DFT results

Compound, Case, Method, Remark, Ionisation energy (polarization's positive face) [eV], Ionisation energy (polarization's negative face) [eV], Electron affinity (polarization's positive face) [eV], Electron affinity (polarization's negative face) [eV], Calculated band gap (counting any surface states) [eV]
unsupported 8-cation-layer (011) slab cleaved from ferroelectric o-HfO2 (Pca21), "c-axis polarization, 3 H2O added to each side of the slab, in-plane cell area 37 Å²", r2SCAN+rVV10, not checked against measurements; sensitive to the arrangement of H; the k-mesh can miss a band edge, 4.46, 6.97, 1.36, 3.87, 3.10
a free-standing (001) film of 3 cation layers cut from polar orthorhombic (Pca21) ZrO2, "polar axis c, bare, faces named by its polarization as cut", HSE06 on r2SCAN+rVV10 geometries, "not checked against measurements; the film left that phase as it relaxed, and what it became depends on the search; the k-mesh can miss a band edge", 8.17, 8.18, 2.83, 2.84, 5.34